crystal; space group; case; theory; remark; result; expt.
Ti2SnO6; Ima2; -; MACE-MPA-0 (machine-learned potential); without LO-TO splitting; highest optical phonon frequency at Γ 863 1/cm; -
GePb5C2; R3m; -; PET-MAD-S 1.6 (machine-learned potential); -; mean atomic volume 25.9 Å³/atom; -
tetragonal ZrTiPd2Cu2Al2; P-4m2; -; DFT-HSE06; -; calculated Eg 0.00 eV; -
cubic SiC2N4; Pn-3m; at 1 GPa; DFT-r2SCAN; -; "cell parameter a 6.622 Å; density ρ 1.237 g cm⁻³; mean nearest-neighbor separation 1.265 Å; minimum distance from N to its nearest neighbors 1.198 Å; longest N–neighbour distance in the first coordination sphere 1.198 Å; relative volume change -0.883 %"; -
rhombohedral ordered Ti0.5Hf0.5C; R-3m; with the lattice vectors of TiVC2; MACE-MPA-0 (machine-learned potential); -; lowest zone-centre optic mode frequency (negative when imaginary) 258.5 1/cm; -
CdPSe3; R-3; -; r2SCAN+D3(BJ); -; "cell parameter a 6.516 Å; cell length c 20.19 Å; density ρ 5.104 g cm⁻³; mean nearest-neighbor separation 2.315 Å"; a = 6.512 Å (rhombohedral), density 5.03 g/cm³ (rhombohedral, experimental density)
orthorhombic FrPdH; Cmcm; -; optB88-vdW; -; E_f -0.25 eV/atom; -
cubic Mn3Rh; Pm-3m; -; LDA+SOC; -; calculated Eg 0.00 eV; -
tetragonal Na2N3Br; P4/mbm; -; mBEEF; -; average electron effective mass 0.63 m₀; -
Ga4In; C2/m; -; DFT-PBEsol; -; bulk resistivity at room temperature 22.8 μΩ-cm; -
orthorhombic Zr2TaRu6In3; Cmmm; -; AM05; -; D(E) averaged from about 0.4 eV below to about 0.4 eV above EF 0.577 states/eV per atom; -
orthorhombic Hf3Au6Zn2Ga; Immm; with the lattice vectors of Hf3Rh6Zn2Ga; DFT-r2SCAN; -; lowest zone-centre optic mode frequency (negative when imaginary) 15.11 1/cm; -
Ga3AsS2; Immm; -; SevenNet-0 (machine-learned potential); doubtful: it relaxed to a cell whose proportions differ from the given one's by over 8%; mean atomic volume 19.1 Å³/atom; -
hexagonal TiO; P-62m; -; DFT-r2SCAN; doubtful; bulk resistivity at room temperature 24.8 μΩ-cm; TiO (phase not stated): resistivity 300 μΩ cm (approximate value, composition within wide homogeneity range)
monoclinic Cs3RbLi2P2; Pm; +3% axial strain along [100] at fixed cross-section; r2SCAN+D3(BJ)-ATM; -; "average high-frequency dielectric constant 5.441; n_avg (long-wavelength limit, mean over directions) 2.333"; -
tetragonal LaTi2NiPd; I4mm; -; DFT-HSE06; -; "D(E) averaged from about 0.2 eV below to about 0.2 eV above EF 0.699 states/eV per atom; G_Hill 29.48 GPa; polycrystalline Young's modulus (Hill) 80.47 GPa; elastic tensor component C11 160.1 GPa; elastic tensor component C12 78.94 GPa; elastic tensor component C13 79.46 GPa"; -
Sn3Si5; R3m; -; HSE12s+SOC; -; calculated Eg 0.00 eV; -
tetragonal In2GaAl2N5; I-4m2; -; PET-OMAD-S (machine-learned potential); -; "G_Hill 77.56 GPa; polycrystalline Young's modulus (Hill) 201.1 GPa; elastic tensor component C11 293.3 GPa; elastic tensor component C12 66.61 GPa; elastic tensor component C13 135.3 GPa; elastic tensor component C33 221.3 GPa"; -
trigonal NaCu3SSe; P3m1; -; r2SCAN+SOC; -; E_f -0.45 eV/atom; -
cubic CsBaHgSb; F-43m; -; DFT-PBEsol; doubtful; "average high-frequency dielectric constant 17.59; n_avg (long-wavelength limit, mean over directions) 4.194"; -
CsLaIn2I6; R3; -0.8% biaxial strain in the (0001) plane; PET-OMAD-S+D3(BJ) (machine-learned potential); -; mean atomic volume 43.9 Å³/atom; -
monoclinic Cd3Al3Bi3SeS2; Cm; -; PET-OMat-S (machine-learned potential); -; E_f -0.31 eV/atom; -
Ir3InAl2; P4/mmm; -; PET-OMat-S (machine-learned potential); -; "G_Hill 84.91 GPa; polycrystalline Young's modulus (Hill) 223.1 GPa; elastic tensor component C11 360.0 GPa; elastic tensor component C12 99.12 GPa; elastic tensor component C13 148.2 GPa; elastic tensor component C33 284.9 GPa"; -
TiNbV2N4; P3m1; -; PET-OMat-S (machine-learned potential); -; mean atomic volume 11.2 Å³/atom; -